gas-phase ligand exchange Rh(hfac)(CO)2 + BH3 → RhH(CO)2 + BH2OC(CF3)(CHC(CF3)(O)), hfac: hexafluoroacetylacetonate / PW6B95-D3(BJ)//ωB97X-D3(BJ) (remark: not checked against measurements) / ΔH_rxn at 298 K: -2.9 kJ/mol
cubic ZrC (space group Fm-3m, no. 225), Bi diffusing by the vacancy mechanism, replacing carbon, with a carbon-site vacancy as its partner / DFT (r2SCAN) (remark: this method missed its lab check) / activation energy of diffusion at a fixed vacancy concentration: 3.42 eV
cubic NiAl (space group Pm-3m, no. 221), Sc impurity, rich limits from the elemental reference phases or the onset of spontaneous vacancy formation, neglecting secondary compound phases / PBEsol on r2SCAN geometries (remark: the same calculation in r2SCAN missed its lab check; this route is in doubt) / activation energy for Ni-vacancy-mediated diffusion at equilibrium under Ni-rich conditions, referenced to the most stable site: 6.57 eV / equilibrium activation energy Q for diffusion via Al vacancies in the Ni-rich limit, measured from its lowest-energy site: 2.69 eV / equilibrium activation energy Q for diffusion via Ni vacancies in the Al-rich limit, measured from its lowest-energy site: 3.21 eV / activation energy for Al-vacancy-mediated diffusion at equilibrium under Al-rich conditions, referenced to the most stable site: 3.81 eV
the aqueous cleavage of the Si-O bond of Si(OSiH3)(OH)2-OSiH3 (a cluster model of SiO2) by water, 4 further explicit waters, in pure water, associative path / LC-ωPBE-D3(BJ)/SMD//B3LYP-D4 (remark: this method missed its lab check) / reactant-complex free energy at 25 °C, referenced to the free reactants: 15.6 kJ/mol / Gibbs free energy of the first transition state (Si-O bond formation) relative to the separated reactants at 25 °C: 64.9 kJ/mol / G_rel of the 1st intermediate (adduct, T = 25 °C, referenced to separated reactants): 57.8 kJ/mol / free energy of the second transition state (2 hydrogen transfers) with respect to the isolated reactants at 25 °C: 78.7 kJ/mol / relative free energy at 25 °C of the adduct formed as the second intermediate, with the sum of the isolated reactants set to zero: 79.9 kJ/mol / free energy of adduct intermediate IM3 with respect to the isolated reactants at 25 °C: 75.4 kJ/mol
hydroxylated α-cristobalite SiO2(101) (single silanols, 4.9 OH/nm²), band of the antisymmetric deformation of CH3 bonded to Al (2 modes per cell) at the reacting site after the step O-SiMe3* + AlMe2(OiPr) → O-AlMe(OiPr)* + SiMe4 (earlier: SiMe3(NMe2) binds at O-H and loses NMe2 as HNMe2), cell covering 1.6 square nanometres / DFT-PBEsol (remark: not checked against measurements; the product may have lower forms) / infrared intensity per cell for polarization perpendicular to the surface: 0.3 km/mol
the reaction CHOH* → HCO* + H* on Si/Ti-terminated C54-TiSi2(131) (axes a < b < c) / rev-vdW-DF2 (remark: this method missed its lab check) / energy barrier for the surface reaction from the adsorbed initial state: 0.53 eV
gas-phase dissociative electron attachment e⁻ + InCl2(iPr-amd) → InCl(iPr-amd)⁻ + Cl, iPr-amd: N,N'-diisopropylacetamidinato / r2SCAN-D4//ωB97X-D3(BJ) (remark: not checked against measurements) / 0 K thermochemical limit for the reaction: 1.87 eV
monoclinic HfO2, Ti–H complex (Ti(Hf)–H(i)), total magnetic moment 0 μB for q = +1 and 1 μB for q = 0, metastable configuration at q = +1 / HISS (remark: the host also self-traps holes; such values missed their lab check) / emission FWHM at 0 K for hole capture in charge state 0: 0.58 eV